Calculated properties

crystal & case & method & remark & result \\
\hline
cyclo-CH$_{2}$CH$_{2}$CH$_{2}$CHCH_ads at the Ru(10$\bar{1}$5) surface & - & rev-vdW-DF2 & - & zero-point energy change on adsorption -0.03 eV; net Bader charge on the adsorbate -0.19 e; work function change on adsorption (one adsorbate per 1.35 nm²) -0.58 eV; highest harmonic wavenumber of the adsorbate 3028 cm-1 \\
clean (111) surface of silver & etch step SF6(g) → 3 F (each on 2 Ag) + SF3 (near the surface, with no covalent bond to it), where the SF3 is held as a cation (SF6 breaking its S-F bond), surface unit cell of 1.15 nm² & transition-state theory on r2SCAN+rVV10 & not checked against measurements; a structure isn't fully relaxed & log10 of the rate of crossing the barrier in s⁻¹ (from the gas at 1 Torr, per free site, 25 °C) 2.1; log10 of the rate of crossing the barrier in s⁻¹ (from the gas at 1 Torr, per free site, 250 °C) 3.1; log10 of the rate of crossing the barrier in s⁻¹ (from the gas at 1 Torr, per free site, 600 °C) 4.0; log10 of the rate constant of crossing the barrier in s⁻¹ (from the adsorbed state, 25 °C) 8.3; log10 of the rate constant of crossing the barrier in s⁻¹ (from the adsorbed state, 250 °C) 10.9; log10 of the rate constant of crossing the barrier in s⁻¹ (from the adsorbed state, 600 °C) 12.3 \\
CHCCH* → CHCC* + H* on the N-terminated ε-TaN(10$\bar{1}$1) surface & - & rev-vdW-DF2 & not checked against measurements & reaction energy (each species adsorbed separately) -0.18 eV \\
dissociation of adsorbed CH$_{3}$C(O)CH$_{2}$O into adsorbed CH$_{3}$C(CH$_{2}$)O and O on Cu(111) & - & r2SCAN+rVV10//rev-vdW-DF2 & the same calculation in rev-vdW-DF2 missed its lab check & activation barrier from the adsorbed reactant 1.04 eV \\
gas-phase dissociative electron attachment e⁻ + SnH2(OMe2) → SnH(OMe2)⁻ (as loosely held pieces) + H & - & PBE0-D3(BJ)//ωB97X-D3(BJ) & not checked against measurements & thermochemical threshold energy at 0 K 1.70 eV \\
SiF3N(CH3)2 adsorbed on Si-terminated C49-TiSi2(021) (axes a < c < b) & - & optB88-vdW//rev-vdW-DF2 & the same calculation in rev-vdW-DF2 missed its lab check & adsorption energy (negative if bound) -0.63 eV; formation energy (against CH4(g), NH3(g), SiH4(g), HF(g) and H2(g)) -3.41 eV \\
the reaction CH3N(CH3)CH2CHN(CH3)CH3* + O* → CH3N(CH3)CH2CN(CH3)CH3* + OH* on Ni(111) & - & RPBE//rev-vdW-DF2 & - & activation barrier from the separately adsorbed reactants 1.34 eV \\
Si–O bond cleavage by HF in the low-k organosilicate cluster model Si(CH$_{3}$)$_{2}$(OH)-OSiH$_{3}$ in aqueous solution & associative pathway, 3 additional explicit waters, etchant concentration 1 mol/L & LC-ωPBE-D3(BJ)/SMD//B3LYP-D4 & this method missed its lab check; in ωB97M-V/SMD it lies below a neighboring minimum, so is no barrier from that side & Gibbs energy of the second transition state relative to the separated reactants (H transfer, 25 °C) 72.7 kJ/mol; Gibbs energy of the third transition state relative to the separated reactants (Si-O breaks and H transfer, 25 °C) 73.4 kJ/mol \\